Crystal, Case, Method, Remark, +2/+1 CTL referenced to the 4H-SiC VBM [eV], -1/-2 CTL referenced to the 4H-SiC VBM [eV]
C_i near SiO2 on polar-face 4H-SiC (model 3), "1.3 Å deep in amorphous SiO2, counted from interface 1 (Si face (0001) of 4H-SiC), coordinated by 1 O and 1 Si at charge +2, by 1 O and 2 Si at charge -2", r²SCAN, one site in one model; one charge is only metastable; includes a wider rearrangement of the stack; the same calculation in HSE06 missed its lab check, -0.63, 2.94